{"compound": "triclinic AlGa3O6(010) surface", "space_group": "P-1, no. 2", "system": "terminated by 2 O, with GaAlO2 beneath", "method": "r2SCAN", "empty surface states below conduction bottom [eV]": 0.12, "tensile surface stress averaged over directions [N/m]": 2.8}
{"compound": "monoclinic GeS2O6", "space_group": "P2_1/c, no. 14", "system": "vacancy on the oxygen sublattice (VO), 4e site (0.28, 0.17, 0.97)", "method": "HSE06", "transition level above valence band (-1/-2) [eV]": 4.21, "transition level below conduction band (-1/-2) [eV]": 0.85}